First-principles data

4H-NbSe2 (P-6m2) was studied in r2SCAN+rVV10 (remark: the magnetic order is undecided), where its net magnetization equals 0.3 μB per atom.
Within r2SCAN+rVV10, HgH10C6O2 (P21/c) is found to have a net magnetization of 0.0 μB per atom.
ScVC2 (scandium vanadium carbide) (R-3m) was studied in r²SCAN, where its net magnetization equals 0.0 μB per atom.
Sc8Ti9WB36 (R-3m) was studied in r²SCAN, where its net magnetization equals 0.0 μB per atom.